Computed values

Within r²SCAN+rVV10, one CO molecule on free-standing monolayer h-BN with a six-atom hole (one ring) whose 6 rim atoms each carry one H (in its physisorption well on the way out) is found to have a d_min(O_mol–H_sheet) of 3.00 angstrom, a O-C bond length in the molecule of 1.136 Å, a displacement of the most displaced sheet atom of 0.36 angstrom and a total magnetic moment of 0.00 Bohr magnetons.